Computed values

DFT-PBEsol run on otherwise H-terminated Si(001)-2×1, band of the bend of SiH bonded to three Si (the lower in wavenumber of 2 such; one mode per cell) at the reacting site after the step BH3(g) → BH2* + H* (at neighbouring atoms of two dimers in one row (bare Si and bare Si)), 2.4 nm² cell (remark: not checked against measurements; the product may have lower forms; rough, from few k-points) finished: IR intensity per cell summed over both in-plane directions = 140 km/mol
harmonic transition-state theory on RPBE//rev-vdW-DF2 run on reaction Rh(CH2CHCHCH2)(Cp)* → Rh(CH2CHCHCH2)* + (Cp)* on Rh(111) precovered with 5.7 NH per nm², 1.57 nm² cell (remark: may be too fast, as any rise to the separated fragments isn't counted) finished: log10 of the reactive uptake coefficient at 300 °C, excluding site blocking by the layer = -19.7
DFT-r2SCAN run on amorphous In-Zn-O with In:Zn = 1:5, O atom (bonded to 1 In and 3 Zn; 2.79 Å from the defect) at interstitial H (charge +1; as a hydroxyl; nearest metals Zn at 2.3 Å, Zn at 2.4 Å, Zn at 2.5 Å, Zn at 2.5 Å and Zn at 2.8 Å) (remark: such values missed their lab check; a learned potential made the glass) finished: C_Q (e²qQ/h) of ¹⁷O = -1.80 MHz, electric field gradient asymmetry parameter = 0.41
rev-vdW-DF2 run on reaction AlH3(N(CH3)3)* → AlH3* + N(CH3)3* on Ir(111) precovered with 1.9 hfac per nm², 1.61 nm² cell, hfac: hexafluoroacetylacetonate (remark: this method missed its lab check on clean surfaces' barriers; it may split as it lands; the barrier may be too high, as the path starts above the reactants' lowest state; only an estimate, as no saddle converged; further bonds break past the saddle) finished: activation barrier relative to the adsorbed reactant = 2.33 eV
optB88-vdW//rev-vdW-DF2 run on Al(CH3)2 adsorbed on the mixed aluminum/iridium-terminated (110) face of IrAl already covered with 9.8 fluorine atoms per square nanometer, 1.02 nm² cell (remark: the same calculation in rev-vdW-DF2 missed its lab check on clean surfaces; the surface itself rearranges; an adsorbed state may be short-lived; the layer has a lower arrangement that the search missed; the search may have missed a lower arrangement of the layer; may include a further rebuilding of the surface) finished: formation energy w.r.t. Al(s) + CH4(g) + H2(g) = -1.77 eV
DFT-r2SCAN run on amorphous Ga-Zn-O with Ga:Zn = 1:1, O atom (bonded to 2 Ga and 1 Zn; 2.75 Å from the defect) at interstitial H (charge -1; as a hydroxyl; nearest metals Ga at 2.5 Å, Zn at 2.6 Å, Zn at 2.7 Å, Ga at 2.7 Å and Ga at 3.6 Å) (remark: such values missed their lab check; a learned potential made the glass; metals trap two of the electrons; includes a lasting rearrangement of the glass) finished: C_Q (e²qQ/h) of ¹⁷O = 4.92 MHz, electric field gradient asymmetry parameter = 0.23
DFT-r2SCAN run on amorphous mixed oxide of indium, gallium and zinc in the atomic proportions 2:3:1, Ga atom (bonded to 4 O; to 5 O without the defect; 2.49 Å from the defect) at interstitial H (charge +1; as a hydroxyl; nearest metals Ga at 2.3 Å, Ga at 2.5 Å, Ga at 2.5 Å, Ga at 2.9 Å and Zn at 3.0 Å) (remark: such values missed their lab check; a learned potential made the glass; includes a lasting rearrangement of the glass) finished: quadrupole interaction constant C_Q of the ⁷¹Ga nucleus = 13.9 MHz, electric field gradient asymmetry parameter = 0.82
LAK on r2SCAN geometries run on amorphous mixed oxide of indium, gallium and zinc in the atomic proportions 1:4:1, O atom (bonded to 3 Ga; 3.19 Å from the defect) at an O vacancy holding one H (charge -1; as H on metal; the missing O was bonded to 1 In and 2 Ga; nearest metals In at 1.8 Å, Ga at 1.8 Å, Ga at 2.4 Å, Ga at 3.2 Å and Ga at 3.3 Å) (remark: such values missed their lab check; a learned potential made the glass; metals trap two of the electrons, and in HSE06 such forms are almost never as stable as charge +1) finished: C_Q (e²qQ/h) of ¹⁷O = 3.39 MHz
DFT-HSE06 run on α-Al2O3 [R-3c, no. 167], Ru_Al defect, charge 0, spin 1/2, about C3 symmetry, nucleus: Al with 6 O at 1.84 to 2.02 Å, 2.67 Å from the atom with the most spin (remark: the isotropic part lacks core polarization) finished: smallest-magnitude principal component of A(²⁷Al) = 0.87 MHz, aluminum-27 A-tensor principal value ranked second by magnitude = 0.87 MHz, largest-magnitude principal value of the ²⁷Al hyperfine tensor = 3.53 MHz
transition-state theory on RPBE with PBEsol's prefactor run on isolated Sn adatom at the A step of stepped Ti(0001) (square microfacet) (remark: the same calculation in r2SCAN+rVV10 missed its lab check on barriers) finished: k_edge per path for hopping along the step foot (T = 25 °C) = 7.9e+08 s⁻¹, k_edge per path for hopping along the step foot (T = 100 °C) = 3.7e+09 s⁻¹, k_edge per path for hopping along the step foot (T = 250 °C) = 2.1e+10 s⁻¹, k_edge per path for hopping along the step foot (T = 400 °C) = 5.7e+10 s⁻¹
ωB97M-V/SMD//B3LYP-D4 run on silicon–oxygen bond rupture by OH⁻ together with N(CH3)4⁺ in water for the Si(CH3)2(OH)–OSi(OH)3 cluster representing a low-k organosilicate, 3 further explicit waters, etchant at 1 mol/L, its parts already together, associative path (remark: this method missed its lab check) finished: gas-phase electronic energy term in the Gibbs free energy barrier ΔG‡ at 25 °C = 123.9 kJ/mol, solvation contribution to the Gibbs free energy of activation (implicit solvent, 25 °C) = -56.1 kJ/mol, zero-point correction to the Gibbs free energy barrier at 25 °C = 6.3 kJ/mol, thermal correction to ΔH‡ at 25 °C (ZPE not included) = -6.0 kJ/mol, entropic contribution (−TΔS‡) to the Gibbs free energy of activation at 25 °C = 14.3 kJ/mol
r2SCAN+rVV10 run on Al-doped BaZrO3 perovskite with 1 Al on Zr sites and 1 interstitial hydrogen per 8 f.u., lowest arrangement found, stress-free, space group Pm (remark: not checked against measurements; its symmetry isn't settled) finished: largest deviation of O from its ideal lattice site = 0.20 angstrom, average bond length d_av of H = 0.985 angstrom, minimum bond length around H = 0.985 angstrom, effective co-ordination number of hydrogen = 1
rev-vdW-DF2 run on bare monoclinic ZrO2(001) substrate, ordered monolayer of the amine C8H19N (R-NH2 → RNH2*, R = octyl) (remark: this kind of calculation missed its lab check; at one density or more, includes a rearrangement of the surface) finished: energetically most favourable coverage on a per-molecule basis, of 2.48 and 3.73 = 2.48 molecules/nm²
r2SCAN+rVV10 run on hydroxylated monoclinic HfO2(001), with 7.6 bridging OH per nm², reaction O-Zr(C5H5)(NMe2)2* + H2O → O-Zr(C5H5)(NMe2)(OH)* + HNMe2 (co-reactant's ligand exchange; following O-H* + ZrCp(NMe2)3 → O-Zr(C5H5)(NMe2)2* + HNMe2; the grafted Zr is bonded to two O and one OH of the surface), 1.06 nm² cell (remark: this method missed its lab check on barriers; a higher saddle may lie on the way; the barrier may be largely the molecule's release from another site; the path ends above the lowest product, and the step's own rise may be far lower) finished: effective barrier with desorption included (largest climb from any state to a later one along the reaction path) = 0.86 eV
binary-encounter-Bethe (BEB) theory on Hartree-Fock orbitals with an ωB97M-V threshold run on gaseous Sb(NEtMe)2(OH), name: bis(ethylmethylamido)(hydroxo)antimony (remark: not checked against measurements) finished: total EI cross section (8 eV) = 0.0360 Å², total EI cross section (10 eV) = 0.533 Å², total EI cross section (12 eV) = 1.32 Å², total EI cross section (15 eV) = 3.32 Å², total EI cross section (20 eV) = 8.68 Å², total EI cross section (30 eV) = 17.0 Å²
PBEsol ΔSCF on HSE06 geometries run on amorphous HfO2 on amorphous InGaZnO4, O atom (bonded to 1 H at 0.98 Å and 2 Ga at 1.86 to 1.90 Å; bonded to the added H; 4.2 Å into the amorphous InGaZnO4 from the interface) at a Ga vacancy with added 2 H (charge +2; spin moment 1 μB; 2.3 Å into the amorphous InGaZnO4 from the interface) in a stack (remark: atoms' shifts narrowly missed their lab check; one small model of the interface; the mean of any spin-split line; includes a wider rearrangement of the stack; atoms move off their sites) finished: oxygen 1s binding energy minus its average over the interior of the amorphous InGaZnO4 lacking the defect = 1.86 eV